DFT results

Formula & Symmetry & Case & Theory & Remark & Result \\
\hline
La2Cu2Al & C2/c, #15 & - & r2SCAN & - & shear modulus 19 GPa; Young's modulus 52 GPa \\
PbNiF6 & R-3, #148 & temperature: 300 & Boltzmann equation in the hybrid HSE06 & without scattering by spins & mean lattice thermal conductivity at 300 K by the Boltzmann equation in HSE06 4.23 W/(m K); lattice thermal conductivity in its worst direction at 300 K by the Boltzmann equation in HSE06 3.69 W/(m K); ratio of the best direction's lattice thermal conductivity to the worst's at 300 K by the Boltzmann equation in HSE06 1.44 \\
SrBiO3 & P21/c, #14 & - & derived from AMSET without the carriers' screening of phonons (r2SCAN's bands fitted to HSE06's, with spin-orbit coupling), and from the phonons' Boltzmann equation (r2SCAN) & - & peak figure of merit with holes at 600 K for the lattice scaled from 300 K 0.384 \\
Ga2Si2O7 & C2/m, #12 & (110)-oriented surface & r2SCAN & - & ionization potential 8.25 eV \\
ZnBeTe2 & P-4m2, #115 & - & r2SCAN & - & theoretical band gap 2.08 eV \\
Mg2CdS3 & Fdd2, #43 & - & HSE06 & - & theoretical band gap 3.61 eV \\
IrCuAl2 & Cmme, #67 & - & r2SCAN & - & density 9.68 g/cm³; energy above competing phases -39 meV/atom; cohesive energy 5.27 eV/atom; states at Fermi level 0.08 per eV per atom \\
ordered Sc0.5In0.5N & Pna21, #33 & - & HSE06 & - & volume 14.8 Å³ per atom \\